| Compound | Space group | Functional | Mean interband ε2 from 800 to 2500 nm |
|---|---|---|---|
| monoclinic rhodium tin arsenide Rh$_4$Sn$_3$As | Pm | DFT (r2SCAN) | 20 |
| monoclinic intermetallic Pd$_8$Ga$_2$Al | C2/m | DFT (r2SCAN) | 35 |
| orthorhombic calcium platinum silicide Ca$_2$Pt$_2$Si$_3$ | Cmcm | DFT (r2SCAN) | 18 |
| tetragonal Zr$_2$Fe$_2$Rh$_2$GaAl | P-4m2 | DFT (r2SCAN) | 33 |
| tetragonal yttrium zinc sulfide Y$_5$ZnS$_4$ | I4/m | DFT (r2SCAN) | 26 |
| hexagonal intermetallic SrCu$_2$Ga$_3$ | P6/mmm | DFT (r2SCAN) | 29 |
| trigonal intermetallic LaY$_2$Rh$_3$ | P-3m1 | DFT (r2SCAN) | 34 |
| hexagonal scandium rhodium gallium germanide Sc$_3$RhGa$_3$Ge$_2$ | P-62m | DFT (r2SCAN) | 17 |
| monoclinic La$_4$BBr$_5$ | C2/m | r2SCAN+rVV10 | 4.3 |
| cubic intermetallic MgPdAgGa | F-43m | DFT (r2SCAN) | 7.7 |
| LaZrAs2 | R-3m | DFT (r2SCAN) | 7.5 |
| orthorhombic intermetallic Ag$_2$AuZn$_2$ | Immm | DFT (r2SCAN) | 26 |
| orthorhombic molybdenum aluminum silicide MoAlSi | Fdd2 | DFT (r2SCAN) | 6.6 |
| orthorhombic NiAsP | Pmn2$_1$ | DFT (r2SCAN) | 17 |
| orthorhombic samarium palladium silicide SmPdSi | Pnma | DFT (r2SCAN) | 21 |
| trigonal neptunium americium oxide NpAm$_2$O$_6$ | P-3m1 | r2SCAN+U | 5.4 |
| orthorhombic samarium silver arsenide SmAgAs$_2$ | Pnma | DFT (r2SCAN) | 14 |
| tetragonal intermetallic SrIn$_2$Al$_2$ | I4/mmm | DFT (r2SCAN) | 23 |
| tetragonal intermetallic HfRuAl$_5$ | P4/mmm | DFT (r2SCAN) | 18 |
| LaIr2Al2 | P4/nmm | DFT (r2SCAN) | 27 |
| Ir<sub>2</sub>TaSc | Pm | DFT (r2SCAN) | 37 |
| rhombohedral barium rhodium phosphide Ba$_3$Rh$_7$P$_2$ | R-3m | DFT (r2SCAN) | 34 |
| Ti2PdAs2 | P63/mmc | DFT (r2SCAN) | 38 |
| tetragonal intermetallic Ti$_4$ZnGa$_{11}$ | P4mm | DFT (r2SCAN) | 29 |
| orthorhombic intermetallic Y$_3$Ga | Immm | DFT (r2SCAN) | 32 |
| tetragonal intermetallic TiPd$_4$Zn$_2$In | P4/mmm | DFT (r2SCAN) | 25 |
| Zr2NiAl8 | P4/mmm | DFT (r2SCAN) | 38 |
| rhombohedral intermetallic LaMgPd$_4$Zn$_2$ | R-3m | DFT (r2SCAN) | 45 |
| La3RhAl3Si2 | P-62m | DFT (r2SCAN) | 20 |
| La2GeSb | Cmcm | r2SCAN+rVV10 | 14 |
| tetragonal zirconium gallium silicide Zr$_4$GaSi | P4/mcc | DFT (r2SCAN) | 33 |
| trigonal intermetallic MgHfPt$_2$Al$_2$ | P-3m1 | DFT (r2SCAN) | 28 |